Simulation summary

isotropic Eliashberg theory in r2SCAN predicts that Ta₂Al₄C₅ (space group R3̄m) has a superconducting critical temperature Tc from the isotropic Eliashberg equations of 8.0 K.